## orthorhombic InCuO (Cmme)
WC results
remark: doubtful
density of states within about 0.2 eV of the Fermi energy: 0.110 states/eV per atom